Compound; Symmetry; System; Method; Remark; Result
amorphous In-Ga-Zn-O (In:Ga:Zn = 2:2:1); -; "O atom (neighbours Ga at 1.83 Å (which has 4 O), In at 2.20 Å (6 O), In at 2.27 Å (6 O); H at 2.10 Å; 2.1 Å from the defect) at interstitial H (charge 0; as H on metal; nearest metals In at 2.3 Å, Ga at 2.3 Å, In at 2.4 Å, Ga at 2.4 Å and Ga at 2.9 Å)"; HSE06 on r2SCAN geometries; "a learned potential made the glass; this form is never the stable one in HSE06"; "isotropic ¹⁷O hyperfine coupling -61.0 MHz; principal ¹⁷O hyperfine value (smallest in size) -40.0 MHz; principal ¹⁷O hyperfine value (middle in size) -41.0 MHz; principal ¹⁷O hyperfine value (largest in size) -101 MHz"
reaction Hf(N(CH3)2)(NH)* → Hf(HN(CH3)2)N* on Hf/N-terminated HfN(100); -; -; harmonic transition-state theory on optB88-vdW//rev-vdW-DF2; "the same calculation in rev-vdW-DF2 missed its lab check on barriers; the program warned about an electronic state"; "log10 of the forward rate constant in s⁻¹ (200 °C) -9.1; log10 of the forward rate constant in s⁻¹ (300 °C) -5.1; log10 of the forward rate constant in s⁻¹ (400 °C) -2.2; log10 of the backward rate constant in s⁻¹ (300 °C) 8.3"
wurtzite-type ZnO with sodium substituted on 4.17% and gallium on 4.17% of the cation sites; -; fully relaxed Zn44Na2Ga2O48 supercell, one special quasi-random structure; r2SCAN+rVV10; not checked against measurements; "static permittivity perpendicular to c (at fixed strain) 8.59; static permittivity along c (at fixed strain) 9.44"
Ru(0001) surface with a 1/4 ML p(2×2) oxygen adlayer in hcp hollow sites; -; "surface Ru atom (bonded to O and 9 Ru, and to 2 C of the adsorbate; 0.9 Å below the adsorbate-free surface's top heavy atom) beside the adsorbed product of the step Ru(dmbd)(CO)3 → C9H9O3Ru* + H* (Ru(dmbd)(CO)3 dissociates at a C-H bond of one of the diene's methyls; dmbd = 2,3-dimethylbutadiene), θ = 0.99 nm⁻²"; r2SCAN on r2SCAN+rVV10 geometries; the product may have lower forms; "Bader charge of Ru (ground state) 0.37 e; Bader charge of Ru (with the core hole, counting its charge) 0.05 e"
elementary step CH3NC(CH3)NCH2* → CH3NC(CH3)NCH* + H* on the Ru/Si-terminated (110) surface of RuSi in the CsCl structure type; -; -; optB88-vdW//rev-vdW-DF2; not checked against measurements; reaction energy (each species adsorbed separately) 0.63 eV
a-TiO2 slab with 4.1 surface OH per nm²; -; reaction OH* + EtOH → OEt* + H2O (EtOH = ethanol), 1.46 nm² slab cell, gas phase at 10 Pa; transition-state theory on ωB97M-V//r2SCAN+rVV10; "not checked against measurements; one patch of a glass that a learned potential made"; "Arrhenius activation energy of desorption of the gaseous product (250 °C) 0.62 eV; log10 of the rate constant of desorption of the gaseous product in s⁻¹ (250 °C) 10.1"
CO2 adsorbed on Si(111), with one H on each top Si atom; -; coverage 0.87 per nm², intact; r2SCAN+rVV10; -; "shortest nonbonded distance from adsorbate C to surface H 2.74 Å; largest change in C-O bond length on adsorption 0.001 Å"
zinc-blende InP; F-43m; F on P's site; r2SCAN+rVV10; -; "distance from the F atom to its nearest neighbour, In (charge 0) 2.23 Å; displacement of the F atom from the lattice site (charge 0) 1.06 Å"
monoanion [Ge(HO2)(OH)4]⁻ in water solution; -; "trigonal bipyramidal, singlet, ligand bound by 1 O, protonated at O; ligand, in any protonation state: peroxide"; B3LYP-D4/C-PCM with no outer waters; -; highest harmonic wavenumber 3809 cm-1
gaseous BCl3(AsH3); -; name: (arsine)trichloroboron; r2SCAN-D4//ωB97X-D3(BJ); "not checked against measurements; DFT may falsely share the charge between the ion's pieces"; adiabatic ionization energy (the cation is in loosely held pieces) 9.01 eV
zinc-blende CdS; -; nitrogen interstitial; HSE; "a lower state may be missing; this method missed its lab check"; "transition level above valence band (+1/0) 1.42 eV; transition level below conduction band (+1/0) 0.69 eV"
gaseous Ru(N(CH3)2)Cl3; -; -; ωB97M-V//ωB97X-D3(BJ); -; ground-state spin multiplicity 1
gas-phase reaction cyclo[C(CH2CH3)(SiH3)CHCHCHCH] → EtCp + SiH3; -; -; a collision-limit estimate on CCSD(T)//PBE0-D3(BJ) with Lindemann falloff; not checked against measurements; log10 of an upper bound on the rate constant in s⁻¹ (300 °C, in 100 Pa of N2) -6.5
amorphous In-Ga-Zn oxide (In:Ga:Zn = 3:1:1); -; "10 non-hydroxyl O atoms (those within 4 Å of the defect) at interstitial H (charge -1; as a hydroxyl; nearest metals Ga at 2.3 Å, In at 2.5 Å, In at 2.5 Å, In at 2.8 Å and Ga at 2.9 Å)"; r²SCAN; "not checked against measurements; a learned potential made the glass; it may ionize in a larger cell; metals trap two of the electrons, and in HSE06 such forms are almost never as stable as charge +1; includes a lasting rearrangement of the glass; without the cell's charged background, about 0.2 eV higher per unit of positive charge"; mean initial-state O 1s binding-energy shift (relative to the same atoms without the defect) -0.18 eV
H interstitial in amorphous In-Zn-O (In:Zn = 2:1); -; 168-atom model no. 4; DD-PBE0; "a learned potential made the glass; not checked against measurements"; "transition level below conduction band (+1/-1, between each charge's most stable site, counting only the hydride at -1) -0.88 eV; transition level below conduction band (+1/-1, between each charge's most stable site) -0.66 eV"
gas-phase dissociative ionization e⁻ + BiMe2 → BiMe⁺ + CH3 + 2 e⁻; -; -; r2SCAN-D4//ωB97X-D3(BJ); not checked against measurements; thermochemical threshold energy at 0 K 9.21 eV
borophosphosilicate glass (Si28B6P4O75, B:P:Si = 3:2:14); -; reaction B-O + NH3 → B-NH2 + H-O of one molecule with one B-O bond, lowest identified by screening such bonds; PBE0-D3(BJ) on r2SCAN+rVV10 geometries; "barely checked against measurements; the glass is a bond-switching model; probably about 0.2 eV too low, to judge by coupled cluster on molecules"; transition-state energy (relative to the free gas and the empty glass) 0.12 eV
amorphous In-Ga-Zn-O (In:Ga:Zn = 1:1:4); -; "O atom (bonded to 3 In and 1 Zn; 3.59 Å from the defect) at interstitial H (charge +1; as a hydroxyl; nearest metals Zn at 2.4 Å, Zn at 2.4 Å, Zn at 2.5 Å, Zn at 2.7 Å and Zn at 2.8 Å)"; r²SCAN; "such values missed their lab check; a learned potential made the glass; the sign means little, as η is near 1"; "quadrupole coupling C_Q of ¹⁷O -1.29 MHz; field-gradient asymmetry η 0.91"
the gas-phase dissociation RuCpCl(CO) → RuCp(CO) + Cl; -; -; ωB97M-V//ωB97X-D3(BJ); not checked against measurements; bond dissociation energy at 0 K 4.05 eV
(La, Al) co-substituted perovskite CaTiO3 (1 La on Ca sites and 1 Al on Ti sites per 8 formula units); -; one SQS realization, zero-stress geometry, s.g. P1, a ≤ b ≤ c in pseudocubic notation; GGA-PBEsol; "not checked against measurements; the cell is polar, so this may be a frozen ferroelectric's response; includes local shifts around the defects"; ionic polarization from formal charges 3.1 μC/cm²
amorphous HfO2 with 6.7 OH per nm²; -; butyl(dimethylamino)dimethylsilane adsorbed, 1.19 nm² cell, gas at 10 Pa; transition-state theory on rev-vdW-DF2//r2SCAN+rVV10; "not checked against measurements; crowded by its periodic images; one patch of a glass that a learned potential made"; log10 of the equilibrium fractional coverage by the intact molecule, ignoring reactions (250 °C) -6.8
Ge (Fd-3m) with Tl on 3.12% of the Ge sites (1.4×10²¹ cm⁻³); -; periodic array of neutral dopants, at the undoped r2SCAN lattice, no spin-orbit coupling, conduction band edge taken at L; r²SCAN; not checked against measurements; number of free holes per dopant 1
isolated Ru atom on a suspended pristine 1H-NbS2 monolayer; -; -; r2SCAN+rVV10 on rev-vdW-DF2 geometries; "not checked against measurements; noisy, as this method makes the sheet falsely magnetic"; "barrier to pass through the sheet from where it lands 2.16 eV; barrier to pass through the sheet from its deepest site 3.14 eV"
monoanion [Fe(C3H2O4)2(H2O)2]⁻ in water solution; -; "octahedral, sextet, ligand bound by 4 carboxyl O; ligand, in any protonation state: malonate"; B3LYP-D4/C-PCM with no outer waters; -; "shortest bond length from Fe to the ligand's carboxyl O 1.971 Å; longest bond length from Fe to the ligand's carboxyl O 1.980 Å; bond length from Fe to water 2.164 Å"